Q: What does DFT-PBE give for ScGa2AlN4 (P3m1) (+1.2% biaxial strain in the (0001) plane)?
A: The relative change in the (0001) interplanar spacing is -0.811 %.

Task: estimate the DFT-r2SCAN result for CdHgSe₂ (R3m) (under biaxial strain of -2% in the (0001) plane).
Answer: relative change in the (0001) interplanar spacing 1.863 %